Simulation summary

At the r²SCAN level, Y2MoCoSi2C in No. 8 (remark: metallic, and in good metals electrons carry most of the heat) shows a B/G ratio of 2.01, a longitudinal sound velocity of 6.07 km s⁻¹, a shear wave velocity of 3.32 km s⁻¹, a vm of 3.70 km s⁻¹, a Debye temp. of 433 K and a minimum phonon thermal conductivity of 1.1 W/mK.

According to r2SCAN+rVV10, ordered WSe1.5S0.5 in No. 187 has a B/G ratio of 1.37, a longitudinal sound velocity of 3.48 km s⁻¹, a shear wave velocity of 2.12 km s⁻¹, a vm of 2.34 km s⁻¹, a Debye temp. of 256 K and a minimum phonon thermal conductivity of 0.58 W/mK.

According to r2SCAN+rVV10, Ag2CdSiTe2Se2 in Fmm2 has a B/G ratio of 3.88, a longitudinal sound velocity of 3.48 km s⁻¹, a shear wave velocity of 1.53 km s⁻¹, a vm of 1.72 km s⁻¹, a Debye temp. of 169 K and a minimum phonon thermal conductivity of 0.39 W/mK.

According to r²SCAN, MnPt2Zn8 in Immm (remark: metallic, and in good metals electrons carry most of the heat) has a B/G ratio of 3.65, a longitudinal sound velocity of 4.01 km s⁻¹, a shear wave velocity of 1.79 km s⁻¹, a vm of 2.02 km s⁻¹, a Debye temp. of 247 K and a minimum phonon thermal conductivity of 0.71 W/mK.

According to r²SCAN, Mg2Pd5As2 in No. 123 (remark: metallic, and in good metals electrons carry most of the heat) has a B/G ratio of 9.10, a longitudinal sound velocity of 3.98 km s⁻¹, a shear wave velocity of 1.23 km s⁻¹, a vm of 1.40 km s⁻¹, a Debye temp. of 164 K and a minimum phonon thermal conductivity of 0.55 W/mK.

At the r²SCAN level, BaPd2SbAs in I4/mmm (remark: metallic, and in good metals electrons carry most of the heat) shows a B/G ratio of 2.10, a longitudinal sound velocity of 4.04 km s⁻¹, a shear wave velocity of 2.18 km s⁻¹, a vm of 2.43 km s⁻¹, a Debye temp. of 255 K and a minimum phonon thermal conductivity of 0.58 W/mK.

According to r²SCAN, Y2CrZnC in No. 123 (remark: metallic, and in good metals electrons carry most of the heat) has a B/G ratio of 1.41, a longitudinal sound velocity of 5.84 km s⁻¹, a shear wave velocity of 3.53 km s⁻¹, a vm of 3.90 km s⁻¹, a Debye temp. of 432 K and a minimum phonon thermal conductivity of 0.99 W/mK.

According to r2SCAN+U, ZnMn2F6 in No. 136 has a B/G ratio of 3.22, a longitudinal sound velocity of 5.84 km s⁻¹, a shear wave velocity of 2.74 km s⁻¹, a vm of 3.08 km s⁻¹, a Debye temp. of 394 K and a minimum phonon thermal conductivity of 1.2 W/mK.